Simulation summary

Q: What does PBEsol on HSE06 geometries give for the point defect Al_Y in cubic yttrium oxide (charge -1, spin 1/2, on the Y site with 6 O at a mean 2.28 Å, about C1 symmetry, nucleus: Y with 6 O at 2.22 to 2.47 Å, with the most spin) (remark: hardly checked against measurements for such a metal; the orbital term is left out, and may be large; the isotropic part lacks core polarization)?
A: The A_iso(⁸⁹Y) is -63.4 MHz and the ⁸⁹Y dipolar hyperfine coupling constant T (A∥ = A_iso + 2T) is -2.76 MHz.